First-principles data

PBE+D3(BJ) predicts that a two-dimensional crystal of InSe (indium(II) selenide) (bilayer, parallel stacking, Se over Se) has an interlayer binding energy of the bilayer of 0.188 J m-2.

PET-MAD-S 1.6 (machine-learned potential) predicts that Li2Al3Ag3 [Pmmn] (m/n superlattice, m = 2, n = 2) has a compression modulus of 68 GPa.

DFT (PBE) predicts that NbVW2Ge4Si4 [Pmmm] (1 + 1 superlattice) has a ΔH_f of -0.21 eV atom⁻¹.

PET-OMAD-S (machine-learned potential) gives Ba4BiSb [P4/mmm] (m/n superlattice, m = 2, n = 2) a volume of 42.2 Å3/atom.

r2SCAN meta-GGA gives a sheet of GaSe (two layers, turned 180°, Se over Se) a calculated energy gap of 2.17 eV.

DFT-LDA gives RhPt [P4/mmm] (m/n superlattice, m = 1, n = 1) a near-Fermi-level density of states (DOS, window half-width ≈ 0.4 eV) of 1.540 states/eV per atom, an orientationally averaged unscreened plasma frequency of 8.828 eV, a bare in-plane plasma frequency ω_p,ab of 8.690 eV, a Drude ħω_p (c-axis component) of 9.098 eV, a direction-averaged ρλ of 3.313 10⁻¹⁶ Ω m² and a ρλ figure of merit for basal-plane transport of 3.385 10⁻¹⁶ Ω m².

rVV10 gives a two-dimensional crystal of GeBi2SeTe3 (bilayer, 180° twist, Se on top of Bi) (remark: doubtful) an E_vac − E_F of 4.27 eV.

PET-OMAD-S+D3(BJ) (machine-learned potential) gives a sheet of InGaS2 (two layers, turned 180°, S over S) an interlayer binding energy of the bilayer of 0.297 J m-2.